DFT results

monoclinic Li3Sc2TiS6 in #12; r2SCAN; distance to the next valence band of its spin 1.16 eV
monoclinic Tl2MoCl2F4 in #12; r2SCAN+U; distance to the next valence band of its spin 0.11 eV
triclinic C20H20MnN6O10 in #2; r2SCAN+rVV10; distance to the next valence band of its spin 0.52 eV; distance to the valence top of the other spin 1.40 eV
monoclinic KCrP2Se2S5 in #5; r2SCAN+rVV10; distance to the next valence band of its spin 0.07 eV
monoclinic Sr2La2CoFeO8 in #6; r2SCAN+U; distance to the next valence band of its spin 0.68 eV
monoclinic Li3Cr2VO6 in #12; r2SCAN+U; distance to the next valence band of its spin 0.05 eV
cubic Rb2MnGeCl6 in #225; r2SCAN+U+rVV10; distance to the next valence band of its spin 0.50 eV
Sr2TiMoO6 in C2/m; r2SCAN+U; distance to the next valence band of its spin 0.00 eV